First-principles data

1. gaseous BH2(SiH3): PBE0-D3(BJ) permanent dipole moment 0.36 D, energy of the highest occupied molecular orbital -8.46 eV, theoretical ΔE_HOMO-LUMO 5.98 eV, ZPE correction to the electronic energy 113.7 kJ mol⁻¹, S° at T = 298 K 272 J/(mol K), harmonic vibrational frequency of the most intense IR band 2212 1/cm
2. gaseous CH3Si(CH3)2SiH3: ωB97X-D3(BJ) permanent dipole moment 1.33 D
3. isolated Sn⁰–Ba⁰ atom pair, lowest state identified, negative values mean the barium end is negative: scalar-relativistic r2SCAN μ at 1.4 Å separation 6.46 D, μ at 1.5 Å separation 6.67 D, μ at 1.6 Å separation 6.78 D, μ at 1.8 Å separation 6.93 D, μ at 2 Å separation 7.17 D, μ at 2.2 Å separation 7.57 D
4. gaseous MgClI: PBE0-D3(BJ) permanent dipole moment 0.52 D, energy of the highest occupied molecular orbital -7.90 eV, theoretical ΔE_HOMO-LUMO 6.03 eV, ZPE correction to the electronic energy 5.8 kJ mol⁻¹, S° at T = 298 K 294 J/(mol K), harmonic vibrational frequency of the most intense IR band 558 1/cm
5. isolated B⁰–Pd⁰ atom pair, lowest state identified, negative values mean the palladium end is negative: scalar-relativistic r2SCAN μ at 1.5 Å separation 0.78 D
6. gaseous SeHBr: PBE0-D3(BJ) permanent dipole moment 1.11 D, energy of the highest occupied molecular orbital -6.94 eV, theoretical ΔE_HOMO-LUMO 4.32 eV, ZPE correction to the electronic energy 20.9 kJ mol⁻¹, S° at T = 298 K 275 J/(mol K), harmonic vibrational frequency of the most intense IR band 314 1/cm
7. gaseous SnOCl, name: chlorooxotin: ωB97M-V without VV10//ωB97X-D3(BJ) total dipole moment 3.28 D
8. gaseous In(SiH3)2, name: bis(silyl)indium: ωB97M-V without VV10//ωB97X-D3(BJ) total dipole moment 0.48 D
9. isolated Mg⁰–Fe⁰ atom pair, lowest state identified, negative values mean the iron end is negative: scalar-relativistic r2SCAN μ at 0.15 Å separation -1.38 D, μ at 0.2 Å separation -0.99 D, μ at 0.25 Å separation -0.91 D, μ at 0.3 Å separation 3.82 D, μ at 0.35 Å separation 4.26 D, μ at 0.4 Å separation 3.53 D
10. gaseous AlCl2Br: PBE0-D3(BJ) permanent dipole moment 0.25 D, energy of the highest occupied molecular orbital -8.96 eV, theoretical ΔE_HOMO-LUMO 7.39 eV, ZPE correction to the electronic energy 11.6 kJ mol⁻¹, S° at T = 298 K 334 J/(mol K), harmonic vibrational frequency of the most intense IR band 564 1/cm
11. gaseous Ti(OMe)3, name: trimethoxotitanium: ωB97M-V without VV10//ωB97X-D3(BJ) total dipole moment 0.04 D
12. gaseous Sn(OiPr)4: PBE0-D3(BJ) permanent dipole moment 0.01 D, energy of the highest occupied molecular orbital -7.60 eV, theoretical ΔE_HOMO-LUMO 6.78 eV, ZPE correction to the electronic energy 1030.3 kJ mol⁻¹, S° at T = 298 K 669 J/(mol K), harmonic vibrational frequency of the most intense IR band 1163 1/cm
13. gaseous BBr2CH2CH3: ωB97X-D3(BJ) permanent dipole moment 1.62 D
14. gaseous Mg(SiMe3)Cl: PBE0-D3(BJ) permanent dipole moment 3.13 D, energy of the highest occupied molecular orbital -6.64 eV, theoretical ΔE_HOMO-LUMO 5.67 eV, ZPE correction to the electronic energy 295.3 kJ mol⁻¹, S° at T = 298 K 415 J/(mol K), harmonic vibrational frequency of the most intense IR band 857 1/cm
15. gaseous Ti(CH3CH(CH3)O)I3: ωB97X-D3(BJ) permanent dipole moment 4.00 D
16. gaseous TiCl3(NSi2H6), NSi2H6: disilylamido: PBE0-D3(BJ) permanent dipole moment 2.36 D, energy of the highest occupied molecular orbital -8.45 eV, theoretical ΔE_HOMO-LUMO 5.35 eV, ZPE correction to the electronic energy 160.6 kJ mol⁻¹, S° at T = 298 K 464 J/(mol K), harmonic vibrational frequency of the most intense IR band 916 1/cm